Computed values

* Cl/Si(100)-(2×1) (two Cl per dimer, one on each atom), recoil ejection of SiCl from the surface, single MD trajectory, SiCl launched as one body with 9.442 eV at 25° to the outward normal in a random unobstructed azimuth, anchored by 3 Si-Si bonds, Si 1.94 Å under the highest atom, 1.18 nm² cell, 0 K: r2SCAN molecular dynamics potential energy gained by the system at time 11.48 fs 1.24 eV, potential energy gained by the system at time 24.11 fs 3.48 eV, potential energy gained by the system at time 39.02 fs 5.48 eV, potential energy gained by the system at time 58.67 fs 6.61 eV, potential energy gained by the system at time 83.4 fs 6.87 eV, potential energy gained by the system at time 111.89 fs 7.01 eV